[r2SCAN] strontium molybdate (#14), (001) slab, slab thickness = 3.5 Å: ionisation energy = 7.47 eV
[HISS] Mg3SSe2 (#71), (100) slab, slab thickness = 9.5 Å: ionisation energy = 5.70 eV
[LDA] Al4AsSb3 (#156), (11-20) slab, slab thickness = 6.4 Å: ionisation energy = 5.17 eV
[HSE06+D3] silicon diselenide (#115), 2D sheet, 1L: ionisation energy = 5.45 eV
[PBEsol] MgHgO2 (#15), (001) slab, slab thickness = 5.3 Å: ionisation energy = 5.90 eV
[HSE06] YScIn2N4 (#11), (010) slab, slab thickness = 5.0 Å: ionisation energy = 4.36 eV
[HISS] Mg2Zn3SSe4 (Imm2), (100) surface, 8.0 Å film: ionisation energy = 6.86 eV
[WC] sodium carbide (#71), (010) slab, slab thickness = 16.2 Å: ionisation energy = 5.18 eV